DFT results

We ran r2SCAN+rVV10 on an isolated slab with 8 metal-atom layers built from bulk P21/c Hf0.5Zr0.5O2 in the (011) orientation (Hf and Zr in alternate planes, with 3 HF taken up on each face per 38 Å² cell) (remark: not checked against measurements; sensitive to the arrangement of H) and found that its avg. cation Bader charge, cation layer no. 1 from higher-vacuum-level surface is 2.72 e, its avg. cation Bader charge, cation layer no. 2 from higher-vacuum-level surface is 2.67 e, its avg. cation Bader charge, cation layer no. 3 from higher-vacuum-level surface is 2.66 e, its avg. cation Bader charge, cation layer no. 4 from higher-vacuum-level surface is 2.66 e, its avg. cation Bader charge, cation layer no. 5 from higher-vacuum-level surface is 2.66 e and its avg. cation Bader charge, cation layer no. 6 from higher-vacuum-level surface is 2.66 e. We ran GGA-PBEsol on Y on Cu's site in theta-CuAl2 (space group I4/mcm) (remark: it may have changed its form; not checked against measurements) and found that its change in defect formation energy at -2% biaxial strain in the (001) plane is 210 meV. We ran LAK on r2SCAN geometries on an O atom (bonded to 1 In and 2 Ga; to 2 In and 2 Ga without the defect; 3.61 Å from the defect) at an O vacancy (charge +2; the missing O was bonded to 2 In and 2 Zn; nearest metals Zn at 2.2 Å, In at 2.5 Å, Zn at 2.6 Å, In at 2.7 Å and Zn at 3.6 Å) in amorphous In-Ga-Zn oxide (In:Ga:Zn = 3:1:1) (remark: such values missed their lab check; a learned potential made the glass) and found that its ¹⁷O quadrupole coupling constant (C_Q) is 4.59 MHz. When a pair made of a zirconium substitutional on aluminum and a nitrogen substitutional on oxygen (ZrAl–NO) in alpha-Al2O3 (in its lowest form at each charge) is calculated with DD-r2SCAN (remark: not checked against measurements), the relaxation volume in charge state +1 with the Fermi level at the valence band maximum is 12.5 Å3 and the relaxation volume (charge state +1, electron reservoir at the CBM) is 20.6 Å3.